Simulation summary

Formula, Space group, System, Theory, Result
Ac2 Cu2 O5, "Ima2, No. 46", -, r²SCAN+U, calculated density 8.63 g/cm³; signed distance to the hull of all other phases (positive above) 48 meV atom⁻¹
Rb2CdZn2Se4, Ibam, -, HSE06, theoretical band gap 2.77 eV
Ba1 F12 Sb2, "P-1, No. 2", -, r²SCAN+rVV10, calculated density 4.86 g/cm³; signed distance to the hull of all other phases (positive above) -52 meV atom⁻¹; cohesion energy 4.17 eV atom⁻¹
tetragonal Mo5Si3, "I4/mcm, No. 140", (001) face, r2SCAN, γ_surf 2.42 J/m2